Calculated properties

r2SCAN+U gives a chemically disordered alloy of Zn$_{1.833}$Ni$_{1.167}$V$_{2}$O$_{8}$ (space group Cmce) a ΔE$_{mix}$ of 0.4 meV atom⁻¹, an enthalpic interaction parameter of 0.007 eV per shared site, a crystallographic density D$_{x}$ of 4.89 g cm⁻³ and a (V − V$_{Vegard}$)/V$_{Vegard}$ of -0.1 %. DFT-r2SCAN predicts that a chemically disordered alloy of Ca$_{3}$Ge$_{0.095}$Sn$_{0.905}$O (space group Pm-3m) has a ΔE$_{mix}$ of 1.0 meV atom⁻¹, an enthalpic interaction parameter of 0.058 eV per shared site, a crystallographic density D$_{x}$ of 3.75 g cm⁻³ and a (V − V$_{Vegard}$)/V$_{Vegard}$ of 0.0 %. DFT-r2SCAN gives a chemically disordered alloy of Mo$_{0.062}$B$_{0.938}$P (space group F-43m) a ΔE$_{mix}$ of 92.4 meV atom⁻¹, an enthalpic interaction parameter of 3.153 eV per shared site, a net spin moment m$_{s}$ of 0.00 μB per atom, a crystallographic density D$_{x}$ of 3.22 g cm⁻³ and a (V − V$_{Vegard}$)/V$_{Vegard}$ of 0.3 %. DFT-r2SCAN predicts that a random alloy of Hf0.75Mo0.25O2 (space group P21/c) has a ΔE$_{mix}$ of 13.1 meV atom⁻¹, an enthalpic interaction parameter of 0.209 eV per shared site, a net spin moment m$_{s}$ of 0.00 μB per atom, a crystallographic density D$_{x}$ of 9.28 g cm⁻³ and a (V − V$_{Vegard}$)/V$_{Vegard}$ of 0.3 %. DFT-r2SCAN predicts that a chemically disordered alloy of Nb$_{3}$Te$_{0.25}$Bi$_{0.75}$ (space group Pm-3n) has a ΔE$_{mix}$ of -5.1 meV atom⁻¹, an enthalpic interaction parameter of -0.110 eV per shared site, a crystallographic density D$_{x}$ of 10.24 g cm⁻³ and a (V − V$_{Vegard}$)/V$_{Vegard}$ of -0.1 %. DFT-r2SCAN gives a chemically disordered alloy of LaAl$_{0.25}$Cu$_{0.75}$O$_{3}$ (space group R-3c) a ΔE$_{mix}$ of 17.5 meV atom⁻¹, an enthalpic interaction parameter of 0.466 eV per shared site, a net spin moment m$_{s}$ of 0.00 μB per atom, a crystallographic density D$_{x}$ of 7.05 g cm⁻³ and a (V − V$_{Vegard}$)/V$_{Vegard}$ of 0.3 %. DFT-r2SCAN predicts that a chemically disordered alloy of Nb$_{0.25}$Ta$_{1.75}$O$_{5}$ (space group C2/c) has a ΔE$_{mix}$ of 0.4 meV atom⁻¹, an enthalpic interaction parameter of 0.013 eV per shared site, a crystallographic density D$_{x}$ of 8.31 g cm⁻³ and a (V − V$_{Vegard}$)/V$_{Vegard}$ of 0.0 %. DFT-r2SCAN predicts that a chemically disordered alloy of TaVO$_{5}$ (space group C2/c) has a ΔE$_{mix}$ of 18.6 meV atom⁻¹, an enthalpic interaction parameter of 0.260 eV per shared site, a crystallographic density D$_{x}$ of 6.63 g cm⁻³ and a (V − V$_{Vegard}$)/V$_{Vegard}$ of 0.9 %.